Simulation summary

NiMnO2F2 (P2/c, no. 13) / hybrid DFT (HSE06) / calculated minimum vertical gap between the valence and conduction bands: 3.57 eV
Ca3H5Br (Cmcm, no. 63) / hybrid DFT (HSE06) / calculated minimum vertical gap between the valence and conduction bands: 3.58 eV / calculated band gap in the presence of spin-orbit coupling: 3.11 eV
Cs2PuI5Cl (I4mm, no. 107) / hybrid DFT (HSE06) / calculated minimum vertical gap between the valence and conduction bands: 1.35 eV
In2(BF4)F (Cm, no. 8) / hybrid DFT (HSE06) / calculated minimum vertical gap between the valence and conduction bands: 1.50 eV / calculated band gap in the presence of spin-orbit coupling: 1.52 eV
Rb3Eu(BO3)2 (Pnnm, no. 58) / hybrid DFT (HSE06) / calculated minimum vertical gap between the valence and conduction bands: 2.55 eV
Tl3Ca2SbO6 (C2/m, no. 12) / hybrid DFT (HSE06) / calculated minimum vertical gap between the valence and conduction bands: 2.28 eV / calculated band gap in the presence of spin-orbit coupling: 1.68 eV / calculated smallest direct gap including spin–orbit coupling (SOC): 2.15 eV
CaCdFeF6 (P42nm) / r²SCAN+U / calculated minimum vertical gap between the valence and conduction bands: 2.21 eV
Bi5O7Br (Cmce, no. 64) / hybrid DFT (HSE06) / calculated minimum vertical gap between the valence and conduction bands: 3.95 eV / calculated band gap in the presence of spin-orbit coupling: 3.57 eV / calculated smallest direct gap including spin–orbit coupling (SOC): 3.66 eV